Computed values

## FeCo2Ni2Pd3 (Pm, no. 6)
MACE-MPA-0 (machine-learned potential) results
volume: 13.0 Å³ per atom

## Al5Cu4Ni (C2/m, no. 12)
SevenNet-0 (machine-learned potential) results
volume: 13.7 Å³ per atom

## TiSiGe (C2/m, no. 12)
CHGNet 0.3.0 (machine-learned potential) results
volume: 15.2 Å³ per atom

## ordered Ta0.5Nb0.5Te4 (P422, no. 89)
DFT (PBEsol) results
volume: 28.6 Å³ per atom